HISS+SOC predicts that a slab model of the (100) surface of KLiS (about 13 Å thick, with Na for the outermost K) has a calculated smallest direct gap of 4.079 eV. PBE0@PBE gives an isolated sheet of Bi$_2$Sb$_2$STe$_5$ (Cm) (2 layers) a calculated smallest direct gap of 1.341 eV. HSE12s predicts that Rb$_2$CuVS$_4$ (Fddd) has a calculated smallest direct gap of 2.697 eV. HISS predicts that GaAlPSb (Cm) has a calculated smallest direct gap of 1.236 eV. DFT-LDA predicts that CaSbO$_4$ (P$\bar{1}$) has a calculated smallest direct gap of 2.418 eV. sX-LDA predicts that Na$_5$InO$_4$ (Pmmn) has a calculated smallest direct gap of 2.943 eV. HSE06 hybrid DFT predicts that Cd$_2$SeTe(100) surface (P4/nmm) (8.3 Å film) has a calculated smallest direct gap of 1.719 eV. HISS gives ScIn$_3$GaN$_5$(11$\bar{2}$0) surface (R3m) (3.4 Å film) a calculated smallest direct gap of 2.613 eV.